Simulation summary

Crystal; Space group; Theory; Mean surface energy of the equilibrium shape, from slabs that a learned potential alone relaxed [J/m²]; Share of the equilibrium shape on its main form of face, from slabs that a learned potential alone relaxed [%]; Flatness of the equilibrium shape, from slabs that a learned potential alone relaxed; Elongation of the equilibrium shape, from slabs that a learned potential alone relaxed; Sphericity of the equilibrium shape, from slabs that a learned potential alone relaxed
CsAuUSe₃; Cmcm, no. 63; PET-OMat, on slabs that it relaxed and DFT didn't; 0.22; 39; 2.37; 1.08; 0.80